Simulation summary

ZnCdS2 (No. 115), neutral S self-interstitial, 32-atom supercell, elemental reference states | DFT (PBEsol) | formation energy 1.6 eV
Li2LaYTe4 (P2/m), neutral Y-on-Li antisite (site 1 of 2), 32-atom cell, from the pure elements | DFT (r2SCAN) | formation energy -0.3 eV